DFT results

transition-state theory on r²SCAN+rVV10 (no better than guessing on published processes) predicts that the initial uptake of bis(ethylcyclopentadienyl)ruthenium after the inhibitor 3-hexyne (100 Pa; a layer with a one-molecule gap in each cell wherever it stays) on pristine Mo(110) against a methylated amorphous SiO2 model of SiOCH bearing 2.8 Si-CH3 and 1.4 OH groups per nm² (precursor partial pressure 10 Pa) (remark: this method missed its lab check on sticking probabilities; first steps on ideal surfaces, not a film's selectivity; one patch of a glass that a learned potential made; the slab may have a lower form; this approach missed its lab check on selectivity; uptake on Mo(110) is rough; uptake on SiOCH may be too high) has a log10[uptake rate on Mo(110) / uptake rate on SiOCH] at 250 °C of 15.5 and a log10[uptake rate on Mo(110) / uptake rate on SiOCH] at 350 °C of 12.2.